First-principles data

compound  case  theory  remark  ¹⁷O quadrupolar coupling constant C_Q [MHz]
amorphous InGaZnO4 with a low mass density of 5.24 g cm⁻³  O atom (bonded to 2 In, 1 Ga and 1 Zn; 3.59 Å from the defect) at interstitial H (charge -1; as a hydroxyl; nearest metals Ga at 2.6 Å, In at 2.7 Å, In at 2.7 Å, In at 2.9 Å and Zn at 3.0 Å)  LAK on r2SCAN geometries  such values missed their lab check; a learned potential made the glass; metals trap two of the electrons, and in HSE06 such forms are almost never as stable as charge +1; includes a lasting rearrangement of the glass  -1.95